First-principles data

Formula & System & Theory & Minimum Hirshfeld spin population on any Cl atom & Maximum Hirshfeld spin population on a single Cl atom \\
\hline
gaseous Nb(tBu)Cl4⁻ & doublet, anion of: (tert-butyl)tetrachloroniobium & ωB97X-D3(BJ) & 0.00 & 0.06 \\